Calculated properties

Calculations on TiMo (100) [Pmmn, no. 59] (8.9 Å thin film) with EAM (force field) yield a surface formation energy of 1.74 J/m². Calculations on the (010) surface of BaO3 [Aea2] (3.6 Å film) with HSE06 yield a surface formation energy of 0.43 J/m². With r2SCAN, we obtain for the (110) surface of TiTaMoRh [F-43m] (4.4 Å film) a surface formation energy of 2.55 J/m². Calculations on the (11-20) surface of CuH [P63mc] (7.1 Å film) with PET-OMAD-S (machine-learned potential) yield a surface formation energy of 0.50 J/m². Calculations on IrCu3 (11-20) [R-3m, no. 166] (7.8 Å thin film) with HSE06 (remark: doubtful: it includes the strain energy of another functional's geometry) yield a surface formation energy of 2.00 J/m². Calculations on scheelite LiLuF4 (001) (10.5 Å thin film) with HSE06 yield a surface formation energy of 0.67 J/m². Calculations on HfNb4N5 (100) [I4/m, no. 87] (10.5 Å thin film) with SevenNet-l3i5 (machine-learned potential) yield a surface formation energy of 1.40 J/m². Calculations on Mn4GaAl (100) [Cmmm, no. 65] (5.8 Å thin film) with r2SCAN (remark: doubtful: the reference from which the result counts may be unsound) yield a surface formation energy of 0.90 J/m².